Calculated properties

At the r²SCAN level, the nearest metal to an H on metal at an O vacancy holding one H (charge -1; with two electrons trapped on metals) in amorphous InGaZnO4 (cooled at 3 K/ps) (remark: such values missed their lab check; a learned potential made the glass; most sites may ionize in a larger cell; some sites include a lasting rearrangement of the glass; most sites are probably less stable than at charge +1) shows a size of the quadrupole coupling C_Q of ⁷¹Ga (mean over 6 sites where that is Ga) of 22.1 MHz, a size of the quadrupole coupling C_Q of ⁷¹Ga (lowest of 6 sites where that is Ga) of 12.2 MHz, a size of the quadrupole coupling C_Q of ⁷¹Ga (highest of 6 sites where that is Ga) of 31.0 MHz and a scatter (1σ) of the size of the quadrupole coupling C_Q of ⁷¹Ga (over 6 sites where that is Ga) of 6.8 MHz.